Crystal; Space group; Case; Method; Remark; Result
Hf2NbVO8; Cmm2; -; DFT-LDA; doubtful; "density of states within about 0.4 eV of the Fermi level 0.330 states/eV per atom; spin polarisation near the Fermi level 90.59 %"
PbSn3Ge4Si4; No. 8; uniaxial ε_[010] = +1%, ε_⊥ = 0; vdW-DF-C09; -; density of states within about 0.4 eV of the Fermi level 0.060 states/eV per atom
La3Pt2; R-3; -; DFT-LDA; -; density of states within about 0.4 eV of the Fermi level 0.994 states/eV per atom
SnSi5Ge5C; No. 6; [100] axis strained uniaxially by +1%; r²SCAN; -; "density of states within about 0.4 eV of the Fermi level 0.085 states/eV per atom; energy relative to the unstrained cell 0.863 meV/atom; uniaxial stress, positive in tension 1.407 GPa"
Pb3C2Ge; No. 156; under 1 GPa; DFT-LDA; -; density of states within about 0.4 eV of the Fermi level 0.197 states/eV per atom
Ta4SSe7; P3m1; -; r²SCAN; doubtful; density of states within about 0.4 eV of the Fermi level 0.614 states/eV per atom
TaReSi; Ima2; -; r²SCAN; -; density of states within about 0.4 eV of the Fermi level 0.417 states/eV per atom
Bi2HfSrSb2; No. 39; under biaxial strain of +3% in the (100) plane; WC; -; density of states within about 0.4 eV of the Fermi level 0.563 states/eV per atom
MoGe2; Pnma; -; r²SCAN; -; density of states within about 0.4 eV of the Fermi level 0.123 states/eV per atom
Mo2WTaSe8; No. 8; [001] axis strained uniaxially by +1.5%; r²SCAN+rVV10; doubtful; density of states within about 0.4 eV of the Fermi level 0.252 states/eV per atom
VSiC2; No. 156; AFM stacking of FM (0001) layers; GGA-PBE; -; "density of states within about 0.4 eV of the Fermi level 0.559 states/eV per atom; largest spin moment on one atom 0.000 μB; energy relative to the ferromagnetic start 6.41 meV per V atom"
NbMo2WSe8; No. 187; -; DFT-LDA; -; density of states within about 0.4 eV of the Fermi level 0.211 states/eV per atom
WS2; Pmn21; -; r²SCAN+rVV10; -; density of states within about 0.4 eV of the Fermi level 0.272 states/eV per atom
Ge3Si5C5Sn3; No. 160; -; GGA-PBE; -; density of states within about 0.4 eV of the Fermi level 0.118 states/eV per atom
Ti3YBa2O8; No. 123; -; rSCAN; -; density of states within about 0.4 eV of the Fermi level 0.314 states/eV per atom
C2Si5; R3m; -; GGA-PBE; -; density of states within about 0.4 eV of the Fermi level 0.153 states/eV per atom